Calculated properties

crystal, system, theory, remark, reaction energy from total electronic energies [eV], ΔG at 200 °C with each gas at 1 bar [eV], ΔG at 300 °C with each gas at 1 bar [eV], ΔG at 400 °C with each gas at 1 bar [eV]
the reaction Co(iPr-dad)2(g) + 4 SiH3Cl(g) → CoSi2(s) + 2 CH3CCH(g) + 2 SiCl2(g) + 3 C2H4(g) + 4 HCN(g) + 10 H2(g), "iPr-dad: 1,4-diisopropyl-1,4-diazabutadiene", rev-vdW-DF2, "this method missed its lab check, putting depositions too far uphill", 14.38, 1.39, -0.91, -3.23
the reaction 1/2 [ScBr3]2(g) + 15/2 SiH2I2(g) → ScSi(s) + 5 SiHI3(g) + 3/2 SiBr2(g) + 5 H2(g), -, optB88-vdW//rev-vdW-DF2, "this method missed its lab check, putting depositions too far uphill", 3.26, 1.38, 1.03, 0.67
the reaction Rh(EtCp)(chd)(g) + 9/2 CH3OH(g) → Rh(s) + 13/2 C2H4(g) + 9/2 HCHO(g), "chd: 1,3-cyclohexadiene", r²SCAN+rVV10//rev-vdW-DF2, "this method missed its lab check, putting depositions too far uphill", 7.60, 2.44, 1.54, 0.64
reaction 3 MoO2Br2(g) + 8 HCOOH(g) → Mo(s) + 2 MoOBr3(g) + 8 CO2(g) + 4 H2(g) + 4 H2O(g), -, optB88-vdW//rev-vdW-DF2, "this method missed its lab check, putting depositions too far uphill", 0.59, -4.28, -5.13, -5.99
balanced reaction PtF6(g) + 3 SiH(CH3)3(g) ⟶ Pt(s) + 3 HF(g) + 3 SiF(CH3)3(g), -, optB88-vdW//rev-vdW-DF2, "this method missed its lab check, putting depositions too far uphill", -12.60, -13.72, -13.98, -14.25
the reaction 5/2 Zr(CH3)2Cp2(g) + Si2Cl6(g) + 10 H2(g) → ZrSi2(s) + 3/2 ZrCl4(g) + 15 C2H4(g), -, r²SCAN+rVV10//rev-vdW-DF2, "this method missed its lab check, putting depositions too far uphill", 2.67, -0.06, -0.88, -1.64
reaction W(CO)6(g) + 9/2 N2H4(g) → W(s) + 6 HCN(g) + 3/2 N2(g) + 6 H2O(g), -, r²SCAN+rVV10//rev-vdW-DF2, "this method missed its lab check, putting depositions too far uphill", 1.94, -4.51, -5.68, -6.85
reaction Ni(acac)2(g) + 3/2 HCHO(g) → Ni(s) + 3 C2H2(g) + 11/2 CO(g) + 11/2 H2(g), acac: acetylacetonate, optB88-vdW//rev-vdW-DF2, "this method missed its lab check, putting depositions too far uphill", 13.58, 3.97, 2.31, 0.64
reaction 3 MoO2Br2(g) + 12 SiH3Cl(g) → MoSi2(s) + 2 MoOBr3(g) + 6 SiCl2(g) + 4 SiO(g) + 18 H2(g), -, r²SCAN+rVV10//rev-vdW-DF2, "this method missed its lab check, putting depositions too far uphill", 15.03, 5.05, 3.19, 1.30